Calculated properties

Task: estimate the GGA-PBEsol result for ordered YAs₀.₂Sb₀.₈ [I4/mmm].
Answer: volume per atom 27.7 Å^3/atom